According to WC, beta-beryllium monoxide (remark: doubtful: it includes the strain energy of another functional's geometry) has a formation energy of -2.83 eV per atom. Measurements on BeO (P63mc) find a formation enthalpy of -599 kJ/mol (298 K).

At the GGA-PBE level, rocksalt zirconium(III) nitride shows a formation energy of -1.76 eV per atom. As measured, it has a formation enthalpy of -364.9 kJ/mol (NaCl type, 298 K).

According to r²SCAN, ordered Sn0.25Ge0.125Si0.625 (Pm) has a formation energy of 0.11 eV per atom.

At the PET-MAD-S 1.6 (machine-learned potential) level, As2Ga3N (Cmc21) shows a formation energy of -0.36 eV per atom.

According to GGA-PBE, Ni2B (I4/mcm) (remark: doubtful: it includes the strain energy of another functional's geometry) has a formation energy of -0.28 eV per atom. Experiment gives it a formation enthalpy of -63.8 kJ/mol (tetragonal, 298 K).

At the MACE-MPA-0+D3(BJ) (machine-learned potential) level, ordered HfS1.25Se0.75 (Cm) shows a formation energy of -1.59 eV per atom.

At the PET-OMAD-S (machine-learned potential) level, L12 Pd3Pt shows a formation energy of -0.03 eV per atom.

At the GGA-PBEsol level, Hf6O16SnZr (Amm2) shows a formation energy of -3.38 eV per atom.

According to GGA-PBE, Pt6Si2Ge (P-6) has a formation energy of -0.53 eV per atom.

At the PET-OMAD-S (machine-learned potential) level, BaGe2Sn (Cmcm) shows a formation energy of -0.42 eV per atom.

At the GGA-PBE level, In2TeS2 (Imm2) shows a formation energy of -0.44 eV per atom.

According to GGA-PBE, Ge5Se2SnTe4 (Cm) (remark: doubtful: it includes the strain energy of another functional's geometry) has a formation energy of -0.14 eV per atom.